Calculated properties

Crystal; Space group; Case; Functional; Remark; Result
anatase (titanium(IV) oxide); -; Ni(Ti) center, ground-state structure at each charge state q; r²SCAN; "the supercell may bias an open shell's anisotropy; not checked against measurements"; "strain derivative of the defect formation energy, dE_f/dε, for biaxial tension in the (001) plane, q = -2, EF at the VBM -162 meV/%; rate of change of formation energy with axial tensile strain, stress applied along [100] only, charge -2, electron chemical potential at the valence band maximum -65 meV/%"
polar o-HfO2 co-doped with cation-site La (6.25%) and anion-site F (3.12%); -; zero external stress, random alloy modelled by one Hf30La2O62F2 SQS; HSE06 on r2SCAN+rVV10 geometries; not checked against measurements; calculated band gap (counting any defect levels) 6.04 eV
gaseous RuS2⁺; -; doublet, rearranged, cation of: ruthenium disulfide; ωB97X-D3(BJ); -; "Hirshfeld charge of the ruthenium atom 0.66 e; charge on each sulfur atom by Hirshfeld partitioning 0.17 e; Hirshfeld spin population on the Ru atom 1.91; Hirshfeld spin population on each S atom -0.45"
YRh2B2C; I4/mmm; r2SCAN structure; HSE06 + Boltzmann transport with a constant mean free path; not checked against measurements; "[ρ(B) − ρ(0)]/ρ(0) (orbital, B ⊥ J, mean of three axes, Bλ = 100 T nm) 0.90 %; [ρ(B) − ρ(0)]/ρ(0) (orbital, B ⊥ J, mean of three axes, Bλ = 1000 T nm) 22 %; longitudinal orbital MR (three-axis average, field × mean free path = 100 T nm) 0.25 %; longitudinal orbital MR (three-axis average, field × mean free path = 1000 T nm) 7.8 %"
amorphous InGaZnO4 (a-InGaZnO4); -; "O atom (bonded to 2 In and 2 Ga; 3.03 Å from the defect) at an O vacancy holding two H (charge 0; as two H on metals; the missing O was bonded to 2 In, 1 Ga and 1 Zn; nearest metals Ga at 2.1 Å, In at 2.2 Å, Zn at 2.3 Å, In at 2.5 Å and Zn at 3.2 Å)"; HSE06 on r2SCAN geometries; "such values missed their lab check; a learned potential made the glass"; C_Q(¹⁷O) -2.39 MHz
monoclinic zirconium(IV) oxide; P21/c; H(i) center, net spin moment: 1 μB for charge 0, 0 μB for charge -1, metastable defect configuration for charge 0; DD-r2SCAN; "one charge is never the lowest (negative U); the host also self-traps holes; such values missed their lab check"; full width at half maximum of the emission band at 0 K for hole capture at charge -1 0.60 eV
substitutional C at the Si site 2.1 Å below the Sc-terminated ScSi(010) surface; -; axes c < a < b; BEEF-vdW on rescaled rev-vdW-DF2 geometries; "the same calculation in rev-vdW-DF2 missed its lab check on pure metals; reference state: run without spin, though it may be magnetic"; energy of the impurity at this site relative to the same kind of site 5.4 Å deep (negative means more stable here) 0.04 eV
an adlayer of NH3 on Ru(10-15); -; 1.35 nm² cell; optB88-vdW//rev-vdW-DF2; the program warned about an electronic state; average adsorption energy per adsorbate at a coverage of 7.4 nm⁻² (negative if bound) -0.80 eV
an isolated pair of neutral F and Ca atoms; -; lowest electronic state found, classical scattering by the repulsive part of the potential, by centre-of-mass energy; scalar-relativistic ωB97M-V; not checked against measurements; "σMT(E = 100 eV) 2.22 Å²; σMT(E = 300 eV) 1.28 Å²; σMT(E = 1000 eV) 0.607 Å²; σMT(E = 3000 eV) 0.244 Å²"
β-gallium sesquioxide; C2/m; Cu(i) center, using elemental reference phases for the atomic chemical potentials; HSE06; "a lower state may be missing; not checked against measurements"; "ΔHf (EF = E_VBM + Eg/2) 1.65 eV; equilibrium charge state for a mid-gap Fermi level 1 e; ΔEf(q = +3) with the Fermi energy at the VBM -2.05 eV; ΔEf(q = +2) with the Fermi energy at the VBM -1.86 eV; ΔEf(q = +1) with the Fermi energy at the VBM -0.46 eV"
β-Si3N4(0001) (NH2: 6.0 nm⁻², NH: 6.0 nm⁻²); -; band of the antisymmetric N-H stretch of weakly hydrogen-bonded NH2 bonded to Si (2 modes per cell) at the reacting site before the step N-H* + SiMe2(NMe2)2 → N-SiMe2(NMe2)* + HNMe2, cell area 1.5 nm²; rev-vdW-DF2; -; bond length averaged over the stretching bonds 1.021 Å
bare, unpassivated (10-10) GaN; -; "C atom (in C6H18HfN3; bonded to 3 H and N; one of 6 alike) of the adsorbed product of the step Hf(NMe2)4 → Hf(NMe2)3* + NMe2*, surface coverage 1.01 nm⁻²"; r2SCAN+rVV10; the product may have lower forms; "minimum C–H bond length 1.09 Å; C-H bond length (max) 1.10 Å; length of the C–N bond 1.44 Å; height h above the top non-H atom of the adsorbate-free slab 4.9 Å"